According to LDA, a neutral N vacancy (site 4 of 4) in VZr4CN4 in #1 (30-site supercell, all Δμ = 0 relative to the elemental phases) (remark: doubtful: it includes the strain energy of another functional's geometry) has a formation energy of 3.99 eV.
According to HSE06, the (100) surface of Cd4MnS4Se in I-4 (9.2 Å film) has a mean distance to the nearest neighbour of 2.470 Å, a distance between the film's outermost nuclei of 8.399 Å and a shortest distance between two atoms of 2.393 Å.
At the HSE12s level, MoNbZr2S8 in #44 shows a density of states within about 0.4 eV of the Fermi level of 0.169 states/eV per atom.
At the r2SCAN level, a (001)-oriented surface of Al2NiTb in #63 (3.4 Å thick) shows a surface energy of 1.78 J/m².
According to HSE06, a (010)-oriented surface of AlGaPSb in #8 (8.2 Å thick) has a theoretical band gap of 1.65 eV.
At the HSE06 level, As substituting for Se in Cu2HgGeS2Se2 in C2 (1 in 8) shows a theoretical widest gap near the Fermi level of 0.555 eV and a theoretical gap between filled and empty levels of 0.000 eV.
At the optB86b-vdW level, an As substitutional on Se in a sheet of Th2S2SeH2 (1 in every 4 substituted) shows a net spin moment of the cell of 0.998 μB and a largest spin moment on one atom of 0.182 μB.
According to PET-OMat-S (machine-learned potential), a Hf substitutional on Zr (6-fold site) in AlZr3N2 in #194 (1 in every 24 substituted) has a substitution energy of 0.00 eV.